Computed values

When the aqueous cleavage of the Al-O bond of [Al(OH)3-OSi(OH)3]⁻ (a cluster model of a silicate of Al) by water (+3 explicit H2O, pure H2O, hydrolysis) is calculated with ωB97M-V/SMD//B3LYP-D4 (remark: this method missed its lab check; includes the metal's uptake of water; the metal may hold too few waters; forms with a further bridge, which can be much lower, were left out), the E_elec(RC) rel. to isolated reactants is -63.7 kJ/mol, the electronic energy of the transition state relative to the separated reactants (Al-O breaks and 2 H transfers) is 24.4 kJ/mol and the E_elec(PC) rel. to isolated reactants is -43.6 kJ/mol. When aqueous-phase Si–H scission by OH⁻ in the Si(SiH3)(OH)2-H cluster model of Si (3 additional explicit H₂O, etchant at 1 mol L⁻¹, associative reaction path) is calculated with ωB97M-V/SMD//B3LYP-D4 (remark: this method missed its lab check), the E_elec(RC) rel. to isolated reactants is -87.2 kJ/mol, the electronic energy of the first transition state (Si-O bond formation) relative to the separated reactants is -46.2 kJ/mol, the first-intermediate (adduct) electronic energy relative to the free reactants is -70.0 kJ/mol, the electronic energy ΔE of the second TS (rupture of the Si–H bond) measured from the separated reactants is -41.4 kJ/mol, the E_el(INT2, bond cleaved, new group on the center) − E_el(separated reactants) is -58.1 kJ/mol and the relative electronic energy of TS3 (H transfer, separated reactants set to zero) is -52.5 kJ/mol.